Computed values

HISS gives interstitial H in amorphous In-Mg-O with an In/Mg atomic ratio of 5/1 (remark: a learned potential made the glass; not checked against measurements) a standard deviation across samples of the (+1/-1) charge transition level, using the most stable site for each charge state (hydride only for charge -1) of 0.09 eV.